Calculated properties

Calculations on TiAl2ZnN4 (space group Pc, no. 7) with DD-r2SCANH with spin-orbit coupling yield a calculated band-gap energy of 4.76 eV.
Calculations on Zn2Mg5Se7 (space group P3m1, no. 156) with r2SCAN+rVV10 yield a calculated band-gap energy of 0.47 eV.
With TASK, we obtain for Ga5InS8 (space group Cc, no. 9) a calculated band-gap energy of 3.37 eV.
Calculations on CdMg2Te3 (space group P3m1, no. 156) with r2SCAN+rVV10 yield a calculated band-gap energy of 2.09 eV.